Calculated properties

PuNaTeSe in No. 160 was studied in r2SCAN+rVV10 shifted to the HSE06 gap, where its static refractive index n(0) equals 2.57, its electronic contribution to the dielectric constant equals 6.63, its index of refraction at 589 nm equals 3.20, its static electronic birefringence equals 0.347, its Δn at 589 nm equals 1.041 and its photon energy at which the direct absorption coefficient reaches 1 μm⁻¹ equals 1.91 eV.

C12H10FN3O in No. 4 was studied in r2SCAN+rVV10, where its average Bader volume of C equals 10.7 Å³, its average Bader volume of H equals 5.9 Å³, its average Bader volume of O equals 14.9 Å³, its average Bader volume of N equals 10.5 Å³ and its average Bader volume of F equals 15.9 Å³.